Ti2CoGa [P4/mmm] / DFT-PBEsol / ΔHf: -0.4 eV atom⁻¹
Hf4Ti4NiPd3 [Pm] / r²SCAN+rVV10 / ΔHf: -0.4 eV atom⁻¹
La2AsSe [C2/c] / AM05 (remark: doubtful: it includes the strain energy of another functional's geometry) / ΔHf: -1.8 eV atom⁻¹
FeTi2Si2 [C2/m] / DFT-PBEsol / ΔHf: -0.8 eV atom⁻¹
Hf2Nb3MoN6 [Amm2] / TM (remark: doubtful: it includes the strain energy of another functional's geometry) / ΔHf: -1.3 eV atom⁻¹
KLa2MnO5 [Immm] / hybrid DFT (HSE06) / ΔHf: -2.7 eV atom⁻¹
HfNbAu [P4/nmm] / DFT-PBEsol / ΔHf: -0.4 eV atom⁻¹
PdBiTe [P2_13] / optB88-vdW (remark: doubtful: it includes the strain energy of another functional's geometry) / ΔHf: -0.2 eV atom⁻¹
GeSbTe3 [P21/m] / r²SCAN+rVV10 / ΔHf: -0.1 eV atom⁻¹
BaSr3Au6 [Amm2] / PET-OMAD-S (machine-learned potential) / ΔHf: -0.7 eV atom⁻¹
HfSnO4 [I41/amd] / MACE-MPA-0+D3(BJ) (machine-learned potential) / ΔHf: -2.6 eV atom⁻¹
CaV2Ga4 [I4/mmm] / hybrid DFT (HSE06) (remark: doubtful: it includes the strain energy of another functional's geometry) / ΔHf: -0.3 eV atom⁻¹
NiSn4 [Ccce] / DFT-PBEsol / ΔHf: -0.2 eV atom⁻¹
Ga2GeSe [I-42d] / vdW-DF-cx (remark: doubtful: it includes the strain energy of another functional's geometry) / ΔHf: -0.3 eV atom⁻¹
WHf2S6 [P-31m] / DFT (LDA) / ΔHf: -1.2 eV atom⁻¹
KTiS2 [R3m] / hybrid DFT (HSE06) (remark: doubtful: it includes the strain energy of another functional's geometry) / ΔHf: -1.4 eV atom⁻¹
CdZn2STe2 [P3m1] / DFT (r2SCAN) / ΔHf: -0.7 eV atom⁻¹
Sc2ZrAl6 [P6/mmm] / PET-MAD-S 1.6 (machine-learned potential) / ΔHf: -0.5 eV atom⁻¹
cobalt phosphoselenide (CoPSe) [Pca2_1] / DFT (r2SCAN) / ΔHf: -0.5 eV atom⁻¹
Au3Zn [R-3m] / PET-MAD-S 1.6 (machine-learned potential) / ΔHf: -0.1 eV atom⁻¹
CrAlSe3 [P2_1/m] / DFT (LDA) (remark: doubtful: it includes the strain energy of another functional's geometry) / ΔHf: -0.6 eV atom⁻¹
Pb3Se2Te [P2/m] / hybrid DFT (HSE06) / ΔHf: -0.5 eV atom⁻¹
TaNb5Ga2N2 [Amm2] / hybrid DFT (HSE06) / ΔHf: -0.8 eV atom⁻¹
V2CAs2 [R-3m], freestanding sheet, 1-layer slab / mBEEF (remark: doubtful: it includes the strain energy of another functional's geometry) / ΔHf: -0.4 eV atom⁻¹
MgAgCu [P4/nmm] / DFT (LDA) (remark: doubtful: it includes the strain energy of another functional's geometry) / ΔHf: -0.1 eV atom⁻¹
Fe4RuCoAl6 [Cmmm] / r²SCAN+rVV10 (remark: doubtful: it includes the strain energy of another functional's geometry) / ΔHf: -0.3 eV atom⁻¹
Ru6Ta5MoNi4 [Fmm2] / hybrid DFT (HSE06) (remark: doubtful: it includes the strain energy of another functional's geometry) / ΔHf: 0.0 eV atom⁻¹
CaMnRuSi2 [I-4m2] / DFT-PBEsol / ΔHf: -0.6 eV atom⁻¹
Hf3TaS2Se6 [P2/m], freestanding sheet, 1-layer slab / r²SCAN+SOC (remark: doubtful: it includes the strain energy of another functional's geometry) / ΔHf: -1.4 eV atom⁻¹
YLuS3 [Cmcm] / PET-OMat-S (machine-learned potential) / ΔHf: -2.1 eV atom⁻¹
Sr2GeNAs [P2_1/m] / DFT (r2SCAN) / ΔHf: -0.9 eV atom⁻¹
Zn4SeTe3 [P3m1] / DFT-PBEsol / ΔHf: -0.4 eV atom⁻¹